First-principles data

PBEsol run on Ti₃Mn₈Ga (P3m1), Zr_Ti defect (next to 12 Mn and 4 Ti), 1 of 9 replaced finished: energy of substitution = 0.46 eV
r2SCAN run on LaY₃Co₂In₂ (Cm) finished: density of electronic states g(E) within roughly 0.4 eV on either side of the Fermi level = 0.700 states/eV per atom, mixing enthalpy with respect to Cmcm La₂CoIn and Cmcm Y₂CoIn = -1.542 meV atom⁻¹
PBEsol run on Hf2RuSi2 (P4/mbm) finished: volume = 15.9 Å³/atom
HSE06 run on Al5PSb4 (I-4), (100) surface, 4.7 Å film (remark: doubtful: so small a gap may close between the k-points) finished: theoretical Eg = 0.07 eV
HSE06+D3(BJ) run on Hf₃Te₂ (I4/mmm), Al_Hf defect (10-fold site), dopant: Al, 16.7% finished: density of electronic states g(E) within roughly 0.4 eV on either side of the Fermi level = 0.351 states/eV per atom
HSE06 run on InAl₂AsSb₂ (Imm2), (100) face, 10.8 Å slab finished: electron affinity χ = 4.06 eV
PBEsol run on UNi4Sn (F-43m), neutral Ni vacancy, 24-atom cell, from the pure elements finished: formation enthalpy = 1.41 eV
r2SCAN run on Mg₂SiGeO₆ (P1), V_Mg[0] defect (4-fold site), 30-atom supercell, elemental reference states finished: formation enthalpy = 6.40 eV
r2SCAN run on Zr4C2NO (Cmmm) finished: mass density = 6.924 g cm⁻³, mean nearest-neighbour distance = 2.297 angstrom, a-axis length = 6.593 angstrom, lattice parameter b = 9.280 angstrom, c = 3.284 angstrom, average distance d_avg from C to the 6 nearest atoms = 2.325 angstrom
r2SCAN run on RbAuC2 (P4/mmm), (110) surface, 6.3 Å film finished: surface energy per unit area = 0.16 J m-2
HSE06 run on Y2ScN3 (P-3m1), (11-20) surface, 5.0 Å film finished: theoretical Eg = 0.76 eV
AM05 run on Hf₄PdCu (P4/mmm), Hᵢ[0] defect, simulation box of 54 atoms finished: density of electronic states g(E) within roughly 0.4 eV on either side of the Fermi level = 0.647 states/eV per atom
r2SCAN run on Pt₂S₂SeTe (P3m1), V_S[0] defect (site 4 of 4), simulation box of 36 atoms finished: density of electronic states g(E) within roughly 0.4 eV on either side of the Fermi level = 0.209 states/eV per atom
HSE06 run on Pb8S5Se3 (Pm) finished: theoretical widest gap in the density of states around EF = 0.814 eV, theoretical highest occupied to lowest unoccupied eigenvalue gap = 0.814 eV
PBEsol run on La2NiGa10 (I4/mmm), neutral Ga vacancy (site 3 of 4), 26-atom cell finished: density of electronic states g(E) within roughly 0.4 eV on either side of the Fermi level = 0.327 states/eV per atom
HSE06 run on SrMgH4 (Cmc21), (010) surface, 13.3 Å film finished: surface energy per unit area = 0.33 J m-2